KTlPbO2 (space group #12) by r2SCAN+rVV10 -> theoretical minimum direct energy gap 1.87 eV
Ba3ThSe7 (space group #44) by r2SCAN+rVV10 -> bulk modulus B_0 44 GPa
TiNb2MoC4 (space group P3m1) by r2SCAN meta-GGA -> modulus of elasticity in shear 201 GPa, Young's modulus E 495 GPa
ScCrS3 (space group #182) by HSE06+D3 -> theoretical minimum direct energy gap 1.99 eV, ρ_calc 3.48 g/cc
CsMgScF6 (space group #216) by r2SCAN meta-GGA -> E_form -3.79 eV/atom
BiZn3O3F3 (space group #176) by a learned potential, on a structure that the potential relaxed and DFT didn't -> V_MLIP (MLIP-relaxed geometry, not DFT-relaxed) 12.68 Å^3/atom, E_f (MLIP energy and geometry, not DFT-relaxed) -1.946 eV/atom, ΔE_MLIP vs. competing phases (MLIP-relaxed, not DFT-relaxed) 109 meV per atom
YScAl4 (space group F-43m) by DFT (PBEsol) -> atomic volume 18.8 Å^3/atom
Cs3AgO (space group P63/mmc) by DFT (PBE) -> magnetization M 0.00 Bohr magnetons per atom
Cs3RbMo2O8 (space group #164) by HSE06 hybrid DFT -> theoretical minimum direct energy gap 6.28 eV, ρ_calc 4.07 g/cc, formation energy with respect to competing phases -1 meV per atom
TaNb2Br7 (space group #139), spin-restricted by r2SCAN+D4 -> ρ_calc 5.32 g/cc
FeSI (space group #24) by r2SCAN meta-GGA -> atomic volume 31.8 Å^3/atom
FeCoB4 (space group #11) by DFT (PBE) -> atomic volume 7.2 Å^3/atom